Computed values

HSE06, as a correction to r²SCAN run on AlSn3I5Cl4 (0001) [P-3] (remark: about 1.7 eV less on a face of like energy) finished: ionization potential from the HSE06 hybrid functional = 8.25 eV, depth of the HSE06 conduction band minimum below the vacuum level = 5.51 eV
HSE06, as a correction to r²SCAN+rVV10 run on Pb2UO5 (1 0 0) [P2/c], against: water finished: ionization potential from the HSE06 hybrid functional = 5.88 eV, depth of the HSE06 conduction band minimum below the vacuum level = 2.83 eV
HSE06, as a correction to r²SCAN+rVV10 run on RbLa2PS2 (0001) [P-3m1] (remark: about 2.6 eV more on a face of like energy) finished: ionization potential from the HSE06 hybrid functional = 1.83 eV, depth of the HSE06 conduction band minimum below the vacuum level = 0.08 eV
HSE06, as a correction to r²SCAN+rVV10 run on Sr2BiTaO6 (1 0 0) [P21/c], against: Si (remark: about 0.6 eV less on a face of like energy) finished: ionization potential from the HSE06 hybrid functional = 4.83 eV, depth of the HSE06 conduction band minimum below the vacuum level = 1.32 eV
HSE06, as a correction to r²SCAN+rVV10 run on Cs6As2Se7 (1 1 1) [P-1] (remark: about 0.8 eV more on a face of like energy) finished: ionization potential from the HSE06 hybrid functional = 3.68 eV, E_vac − E_CBM (HSE06, most stable face) = 1.91 eV
HSE06, as a correction to r²SCAN+rVV10 run on VReTe2O12 (1 0 0) [P21] (remark: about 0.3 eV more on a face of like energy; a learned potential puts a cut that couldn't be used 0.13 J/m² lower) finished: ionization potential from the HSE06 hybrid functional = 9.92 eV, E_vac − E_CBM (HSE06, most stable face) = 6.98 eV
HSE06, as a correction to r²SCAN+rVV10 run on Sr2Ni2ScO4Cl2F [Cmcm], (010) surface, against: Si finished: ionization potential from the HSE06 hybrid functional = 5.75 eV, depth of the HSE06 conduction band minimum below the vacuum level = 1.43 eV
HSE06, as a correction to r²SCAN+rVV10 run on Ba2HfSe2S2 (0 0 1) [I4/mmm] finished: ionization potential from the HSE06 hybrid functional = 5.11 eV, E_vac − E_CBM (HSE06, most stable face) = 3.74 eV
HSE06, as a correction to r²SCAN+rVV10 run on Cs2Li5SbTe2 (0 0 1) [I4/mmm] finished: ionization potential from the HSE06 hybrid functional = 1.51 eV, E_vac − E_CBM (HSE06, most stable face) = -0.44 eV
HSE06, as a correction to r²SCAN+rVV10 run on CsCaSb (0 0 1) [P4/nmm] finished: ionization potential from the HSE06 hybrid functional = 2.65 eV, E_vac − E_CBM (HSE06, most stable face) = 0.24 eV
HSE06, as a correction to r²SCAN+rVV10 run on La2BiTaO7 (0 1 1) [Cmcm], atoms: as cut, against: InP finished: ionization potential from the HSE06 hybrid functional = 7.06 eV, depth of the HSE06 conduction band minimum below the vacuum level = 3.53 eV
HSE06, as a correction to r²SCAN+rVV10 run on 4H-carborundum (11-20) [P63mc] finished: ionization potential from the HSE06 hybrid functional = 6.44 eV, E_vac − E_CBM (HSE06, most stable face) = 3.29 eV [measured: SiC (4H, P63mc): electron affinity = 3.7 eV (approximate); SiC (cubic, F-43m): ionisation energy = 7 eV (photoemission threshold)]
HSE06, as a correction to r²SCAN+rVV10 run on Ga(OH)2F [C2], (201) surface, against: InP (remark: a learned potential puts a cut that couldn't be used 0.16 J/m² lower) finished: ionization potential from the HSE06 hybrid functional = 9.36 eV, depth of the HSE06 conduction band minimum below the vacuum level = 3.47 eV
HSE06, as a correction to r²SCAN+rVV10 run on magnesium hexafluorostannate (MgSnF6) [P-31c], (10-10)-oriented surface, against: Si (remark: about 1.3 eV more on a face of like energy) finished: ionization potential from the HSE06 hybrid functional = 11.65 eV, depth of the HSE06 conduction band minimum below the vacuum level = 3.94 eV
HSE06, as a correction to r²SCAN+rVV10 run on ordered Ga0.5Al0.5GeSe (0001) [R3m], against: TiO2 (remark: from the mean of two unlike faces) finished: ionization potential from the HSE06 hybrid functional = 5.04 eV, depth of the HSE06 conduction band minimum below the vacuum level = 3.76 eV
HSE06, as a correction to r²SCAN run on pseudobrookite Sc2TiO5 (1 1 0), against: GaAs finished: ionization potential from the HSE06 hybrid functional = 7.41 eV, depth of the HSE06 conduction band minimum below the vacuum level = 2.42 eV
HSE06, as a correction to r²SCAN+rVV10 run on copper aluminium diselenide (CuAlSe2) [Pmc21], (0 1 0)-oriented surface finished: ionization potential from the HSE06 hybrid functional = 5.49 eV, E_vac − E_CBM (HSE06, most stable face) = 3.41 eV
HSE06, as a correction to r²SCAN+U+rVV10 run on Na3Ni2TaO6 (1 3 1) [C2/m], against: Si finished: ionization potential from the HSE06 hybrid functional = 5.63 eV, depth of the HSE06 conduction band minimum below the vacuum level = 0.76 eV
HSE06, as a correction to r²SCAN+rVV10 run on Cs8Li5Cu3Te8 (10-10) [P-6m2] (remark: from the mean of two faces 0.3 eV apart) finished: ionization potential from the HSE06 hybrid functional = 3.05 eV, E_vac − E_CBM (HSE06, most stable face) = 0.91 eV
HSE06, as a correction to r²SCAN+rVV10 run on FrRbS (0001) [R-3m] finished: ionization potential from the HSE06 hybrid functional = 2.95 eV, E_vac − E_CBM (HSE06, most stable face) = 0.41 eV
HSE06, as a correction to r²SCAN run on lanthanum monosilicate (La2SiO5) [P21/c], (1 0 -1)-oriented surface, against: GaAs finished: ionization potential from the HSE06 hybrid functional = 6.91 eV, depth of the HSE06 conduction band minimum below the vacuum level = 0.69 eV
HSE06, as a correction to r²SCAN+rVV10 run on antifluorite Li2Te [Fm-3m], (111) surface, against: InP finished: ionization potential from the HSE06 hybrid functional = 4.85 eV, depth of the HSE06 conduction band minimum below the vacuum level = 1.66 eV
HSE06, with the vacuum from r²SCAN+rVV10 run on thallium trichloride (TlCl3) [C2/m], (0 0 1)-oriented surface finished: ionization potential from the HSE06 hybrid functional = 8.91 eV, E_vac − E_CBM (HSE06, most stable face) = 5.61 eV
HSE06, as a correction to r²SCAN+rVV10 run on Ag2GeTe2S (1 0 0) [Cmc21] finished: ionization potential from the HSE06 hybrid functional = 5.14 eV, E_vac − E_CBM (HSE06, most stable face) = 4.30 eV
HSE06, as a correction to r²SCAN+rVV10 run on La2SiF2 (0001) [P-3m1], atoms: as cut finished: ionization potential from the HSE06 hybrid functional = 3.02 eV, depth of the HSE06 conduction band minimum below the vacuum level = 2.53 eV
HSE06, as a correction to r²SCAN+rVV10 run on V2O5·3H2O [P1], (001) surface finished: ionization potential from the HSE06 hybrid functional = 9.66 eV
HSE06, as a correction to r²SCAN+rVV10 run on Rb3Li2ZnAsTe2 (0 0 1) [Pmmn] finished: ionization potential from the HSE06 hybrid functional = 2.21 eV, E_vac − E_CBM (HSE06, most stable face) = 0.22 eV
HSE06, as a correction to r²SCAN+rVV10 run on Zn2AsI (0 1 1) [Pna21], against: water finished: ionization potential from the HSE06 hybrid functional = 5.71 eV, depth of the HSE06 conduction band minimum below the vacuum level = 3.39 eV
HSE06, as a correction to r²SCAN+rVV10 run on BiMnO5 (0 1 0) [C2/c] finished: ionization potential from the HSE06 hybrid functional = 7.49 eV, E_vac − E_CBM (HSE06, most stable face) = 6.04 eV
HSE06, as a correction to r²SCAN run on AlTi4Ge2AsO16 (0 0 1) [Pmma] finished: ionization potential from the HSE06 hybrid functional = 8.78 eV, depth of the HSE06 conduction band minimum below the vacuum level = 5.98 eV
HSE06, as a correction to r²SCAN+rVV10 run on CuAlSeS (0 1 1) [I212121], against: water (remark: from the mean of two faces 0.5 eV apart) finished: ionization potential from the HSE06 hybrid functional = 6.17 eV, depth of the HSE06 conduction band minimum below the vacuum level = 3.51 eV
HSE06, as a correction to r²SCAN+rVV10 run on Ge4TeSe3 [R3m], (11-20) surface finished: ionization potential from the HSE06 hybrid functional = 4.49 eV, E_vac − E_CBM (HSE06, most stable face) = 4.13 eV